First-principles data

When ordered Ba₀.₅Sr₀.₂₅Ca₀.₂₅ (space group P4mm, tetragonal) is calculated with AM05, the volume is 50.2 A^3/atom.